DFT results

CdSiO3 (C2/m) by PBEsol => mean interatomic distance between cadmium and its 4 nearest neighbouring atoms 2.183 Å
Zn5CdW2N8 (P1) by r2SCAN => mean interatomic distance between cadmium and its 4 nearest neighbouring atoms 2.233 Å